Simulation summary

With rev-vdW-DF2, we obtain for the band of the Si-O stretch of OH bonded to Si (mixed with the bend of OH bonded to Si; motion of the slab's own bonds; 5 modes per cell) at the reacting site before the step O-H* + InMe3 → O-InMe2* + CH4 on SiO$_{2}$(101) (α-cristobalite, 4.9 single silanols/nm²) (1.6 nm² per periodic cell) (remark: not checked against measurements) an infrared intensity per cell for polarization perpendicular to the surface of 320 km/mol.